DFT results

Cu2O(100) with bridging OH at an areal density of 5.6/nm², standing in for copper's native oxide, bis(cyclopentadienyl)ruthenium adsorbed, 1.43 nm² of surface per supercell by rev-vdW-DF2//r²SCAN+rVV10 (remark: not checked against measurements) → molecular adsorption energy, E(surface + molecule) − E(surface) − E(molecule) -0.66 eV
pristine Mo(110), MoCl5 adsorbed on a full inhibitor layer of methanesulfonic acid (bound by MeSO3H → CH3SO3* + ½ H2; 5.9 per nm²), 1.54 nm² of surface per supercell by rev-vdW-DF2//r²SCAN+rVV10 (remark: not checked against measurements; the adsorbed precursor is ionized, so this holds only at about one per cell) → molecular adsorption energy, E(surface + molecule) − E(surface) − E(molecule) -1.18 eV
amorphous HfO2 with 6.7 OH per nm², 1,3-dimethylimidazol-2-ylidene adsorbed, 1.19 nm² cell by HSE06-D3(BJ)//r²SCAN+rVV10 (remark: not checked against measurements; one patch of a glass that a learned potential made) → molecular adsorption energy, E(surface + molecule) − E(surface) − E(molecule) -1.81 eV
amorphous Si3N4 with surface densities of 4.3 NH2 and 4.3 NH per nm², (ethylcyclopentadienyl)(pyrrolyl)ruthenium adsorbed on a full inhibitor layer of acetic acid (bound by AcOH + NH2* → C2H3O2* + NH3; 4.3 per nm²), 1.16 nm² of surface per supercell by rev-vdW-DF2//r²SCAN+rVV10 (remark: not checked against measurements; one patch of a glass that a learned potential made; the slab has a lower form) → molecular adsorption energy, E(surface + molecule) − E(surface) − E(molecule) -0.75 eV
amorphous Al2O3 film surface with an areal OH density of 7.2/nm², bis(cyclopentadienyl)cobalt adsorbed, 1.11 nm² of surface per supercell by HSE06-D3(BJ)//r²SCAN+rVV10 (remark: not checked against measurements; one patch of a glass that a learned potential made; the slab has a lower form) → molecular adsorption energy, E(surface + molecule) − E(surface) − E(molecule) -0.94 eV
bare Ru(0001), bis(ethylcyclopentadienyl)ruthenium adsorbed on a full inhibitor layer of 3-hexyne (bound by hexyne → C6H9* + ½ H2; 3.2 per nm²), less one molecule per cell,, 1.57 nm² cell by optB88-vdW//r²SCAN+rVV10 (remark: not checked against measurements) → molecular adsorption energy, E(surface + molecule) − E(surface) − E(molecule) -0.93 eV
amorphous Ta2O5 film surface with an areal OH density of 4.7/nm², bis(ethylcyclopentadienyl)ruthenium adsorbed on a full inhibitor layer of ethanol (bound by EtOH + OH* → C2H5O* + H2O; 4.7 per nm²), less one molecule per cell,, 1.27 nm² of surface per supercell by rev-vdW-DF2//r²SCAN+rVV10 (remark: not checked against measurements; one patch of a glass that a learned potential made; the slab has a lower form) → molecular adsorption energy, E(surface + molecule) − E(surface) − E(molecule) -0.71 eV
Si(100)-2×1:Cl, with a single Cl on every dimer atom, MoO2Cl2 adsorbed, 1.18 nm² of surface per supercell by r²SCAN+rVV10 (remark: not checked against measurements) → molecular adsorption energy, E(surface + molecule) − E(surface) − E(molecule) -0.31 eV